DFT results

When Ni(CH2CHCH2)2(ads) on Ni(111) is calculated with optB88-vdW//rev-vdW-DF2 (remark: the same calculation in rev-vdW-DF2 missed its lab check), the adsorption energy (negative if bound) is -1.94 eV and the formation energy (against Ni(s), CH4(g) and H2(g)) is 5.32 eV. When SiH2I2 adsorbed on Si-terminated PtSi(011) (axes b < a < c) precovered with 3.8 CH2CHCH2 per nm² (periodic surface cell of 1.58 square nanometres) is calculated with RPBE//rev-vdW-DF2 (remark: the same calculation in rev-vdW-DF2 missed its lab check on clean surfaces), the adsorption energy (negative if bound) is 0.52 eV. When POCl3 adsorbed on hydroxylated α-Al2O3(0001), with 15.3 bridging OH per nm² (coverage 0.73 per nm², intact) is calculated with r2SCAN+rVV10 (remark: not checked against measurements), the adsorption energy (negative if bound) is -0.57 eV. We ran RPBE-D3//r2SCAN+rVV10 on ZnEt2 adsorbed on fluorinated monoclinic HfO2(-111), with 18.3 F per nm² (coverage 0.76 per nm², intact) (remark: not checked against measurements; the surface is metastable, as it has a lower form; a bond of the surface opens) and found that its adsorption energy (negative if bound) is -0.47 eV. When CoCp2 adsorbed on amorphous SiO2 with 4.1 Si-CH3 per nm² (0.69 intact molecules per nm²) is calculated with rev-vdW-DF2//r2SCAN+rVV10 (remark: not checked against measurements; one small patch, and a learned potential made the glass), the adsorption energy (negative if bound) is -0.46 eV. When BCl3 on clean Ge(100)-p(2×2) with buckled dimers (0.78 intact molecules per nm²) is calculated with r2SCAN+rVV10 (remark: this method missed its lab check; partly dissociated, with a bond stretched by over 18%; at best metastable, as a reacted form is lower in r2SCAN+rVV10), the adsorption energy (negative if bound) is -0.99 eV. When CH2CHCHCH2(ads) on Rh(211) is calculated with r2SCAN+rVV10//rev-vdW-DF2 (remark: the same calculation in rev-vdW-DF2 missed its lab check; the slab's lower magnetic state isn't used), the adsorption energy (negative if bound) is -3.29 eV and the formation energy (against CH4(g) and H2(g)) is 2.05 eV. When SiMe3(NMe2) adsorbed on a free monolayer of WS2 (0.72 intact molecules per nm²) is calculated with ωB97M-V//r2SCAN+rVV10 (remark: not checked against measurements), the adsorption energy (negative if bound) is -0.66 eV. When ZrCl4/H/Si0.5Ge0.5(100)-(2×1) with 1 ML H, i.e. one H per surface dimer atom (0.82 intact molecules per nm²) is calculated with rev-vdW-DF2//r2SCAN+rVV10 (remark: not checked against measurements; one random arrangement of the alloy), the adsorption energy (negative if bound) is -0.46 eV. We ran vdW-DF2 on the ZrCl4 adsorption complex on clean Ta(110) (0.81 intact molecules per nm²) (remark: the same calculation in r2SCAN+rVV10 missed its lab check; partly dissociated, with a bond stretched by over 18%) and found that its adsorption energy (negative if bound) is -2.00 eV. When the PH3 adsorption complex on clean Cu(111) (1.14 intact molecules per nm²) is calculated with r2SCAN+rVV10 (remark: this method missed its lab check), the adsorption energy (negative if bound) is -0.97 eV. We ran rev-vdW-DF2//r2SCAN+rVV10 on HfI4 adsorption on OH- and H-covered Si(100)-2×1, one OH and one H per dimer, all OH on the same side of the row (0.85 intact molecules per nm²) (remark: not checked against measurements) and found that its adsorption energy (negative if bound) is -0.97 eV. When F(ads) on IrAl(110), Al/Ir-terminated is calculated with RPBE//rev-vdW-DF2 (remark: the same calculation in rev-vdW-DF2 missed its lab check), the adsorption energy (negative if bound) is -4.11 eV and the formation energy (against HF(g) and H2(g)) is -0.43 eV. When CH3 on chlorine-covered, Al-terminated θ-CuAl2(001) (Cl coverage 9.6 nm⁻²) (periodic surface cell of 1.46 square nanometres) is calculated with optB88-vdW//rev-vdW-DF2 (remark: the same calculation in rev-vdW-DF2 missed its lab check on clean surfaces; the surface itself rearranges; an adsorbed state may be short-lived; the layer has a lower arrangement that the search missed; may include a further rebuilding of the surface), the adsorption energy (negative if bound) is -2.18 eV and the change in adsorption energy from the clean surface (positive if weaker) is 0.12 eV. When NH2 adsorbed on bare amorphous InGaZnO4 (coverage 0.86 per nm², intact) is calculated with r2SCAN+rVV10 (remark: not checked against measurements; the gap nearly closes, so it's sensitive to the cell and method; one small patch, and a learned potential made the glass), the adsorption energy (negative if bound) is -1.47 eV. We ran rev-vdW-DF2//r2SCAN+rVV10 on AlMe3 adsorbed on fluorinated anatase TiO2(101), with 5.2 terminal F and 5.2 bridging F per nm² (0.86 intact molecules per nm²) (remark: not checked against measurements; the gap nearly closes, so it's sensitive to the cell and method; counts from the monomer, though the vapour can be largely dimers; at best metastable, as a reacted form is lower in r2SCAN+rVV10) and found that its adsorption energy (negative if bound) is -0.71 eV. We ran rev-vdW-DF2 on trimethyl(pyrrolidino)silane adsorbed on bare θ-TaN(0001), ending in Ta (1.12 intact molecules per nm²) (remark: the same calculation in r2SCAN+rVV10 missed its lab check; the surface is metastable, as it has a lower form; at best metastable, as a reacted form is lower in r2SCAN+rVV10) and found that its adsorption energy (negative if bound) is -1.01 eV. We ran rev-vdW-DF2 on Al(CH3)2Cl/RuAl(110) (clean surface) (1.00 intact molecules per nm²) (remark: the same calculation in r2SCAN+rVV10 missed its lab check; counts from the monomer, though the vapour can be largely dimers; at best metastable, as a reacted form is lower in r2SCAN+rVV10) and found that its adsorption energy (negative if bound) is -1.94 eV. We ran rev-vdW-DF2 on CH3OH on δ-Ni2Si(100), Ni-terminated, in the b < a < c axis setting (remark: this method missed its lab check) and found that its adsorption energy (negative if bound) is -0.84 eV and its formation energy (against CH4(g), H2O(g) and H2(g)) is 0.34 eV. When B2H6 on unpassivated MgO(100) (0.71 intact molecules per nm²) is calculated with r2SCAN+rVV10 (remark: not checked against measurements; at best metastable, as a reacted form is lower in r2SCAN+rVV10), the adsorption energy (negative if bound) is -0.33 eV. When Hf(NEt2)4 adsorbed on β-Si3N4(0001) with 6.0 F and 6.0 NH per nm² (0.67 intact molecules per nm²) is calculated with HSE06-D3//r2SCAN+rVV10 (remark: not checked against measurements), the adsorption energy (negative if bound) is -0.95 eV. We ran r2SCAN+rVV10 on WF6 adsorbed on Ru(0001), with a full layer of H in fcc hollows (coverage 0.99 per nm², intact) (remark: not checked against measurements) and found that its adsorption energy (negative if bound) is -0.37 eV. When Al(CH3CH(CH2)CH3)Br2 on the Al/Sc-terminated Al3Sc(111) surface is calculated with r2SCAN+rVV10//rev-vdW-DF2 (remark: the same calculation in rev-vdW-DF2 missed its lab check), the adsorption energy (negative if bound) is -2.15 eV and the formation energy (against Al(s), HBr(g), CH4(g) and H2(g)) is -1.52 eV. When BuOH adsorbed on hydroxylated monoclinic ZrO2(-111), with 4.5 bridging OH per nm² (0.75 intact molecules per nm²) is calculated with r2SCAN+rVV10 (remark: not checked against measurements; a bond of the surface opens), the adsorption energy (negative if bound) is -1.53 eV. We ran rev-vdW-DF2 on the CH3F adsorbate on the Ni/Si-terminated NiSi(111) facet (remark: this method missed its lab check) and found that its adsorption energy (negative if bound) is -0.24 eV and its formation energy (against CH4(g), HF(g) and H2(g)) is 0.87 eV. We ran r2SCAN+rVV10//rev-vdW-DF2 on RhF3 on Si-terminated RhSi(011) (MnP prototype, axes b < a < c) (remark: the same calculation in rev-vdW-DF2 missed its lab check) and found that its adsorption energy (negative if bound) is -5.48 eV and its formation energy (against Rh(s), HF(g) and H2(g)) is -0.76 eV. We ran rev-vdW-DF2//r2SCAN+rVV10 on SiH2Cl2 on unpassivated AlN(10-10) (1.08 intact molecules per nm²) (remark: not checked against measurements; at best metastable, as a reacted form is lower in r2SCAN+rVV10) and found that its adsorption energy (negative if bound) is -0.79 eV. When CF4 adsorbed on the fluorinated wurtzite ZnO(10-10) surface with a surface F density of 11.9 nm⁻² (0.75 intact molecules per nm²) is calculated with HSE06-D3//r2SCAN+rVV10 (remark: not checked against measurements; the surface is metastable, as it has a lower form), the adsorption energy (negative if bound) is -0.19 eV. When SiH3OH/Mo5Si3(110) (Si-terminated) is calculated with r2SCAN+rVV10//rev-vdW-DF2 (remark: the same calculation in rev-vdW-DF2 missed its lab check), the adsorption energy (negative if bound) is -1.52 eV and the formation energy (against H2O(g), SiH4(g) and H2(g)) is -2.20 eV. We ran vdW-DF2 on C2H5OH(ads) on clean Pt(111) (0.94 intact molecules per nm²) (remark: the same calculation in r2SCAN+rVV10 missed its lab check) and found that its adsorption energy (negative if bound) is -0.52 eV. When SiHCl3 surface species on an MoSi2(112) slab (tetragonal, Si-terminated) is calculated with RPBE//rev-vdW-DF2 (remark: the same calculation in rev-vdW-DF2 missed its lab check), the adsorption energy (negative if bound) is 0.22 eV and the formation energy (against HCl(g), SiH4(g) and H2(g)) is -1.92 eV. We ran ωB97M-V//r2SCAN+rVV10 on CF2 on unpassivated Cu2O(111) (0.81 intact molecules per nm²) (remark: not checked against measurements; at best metastable, as a reacted form is lower in r2SCAN+rVV10) and found that its adsorption energy (negative if bound) is -1.32 eV.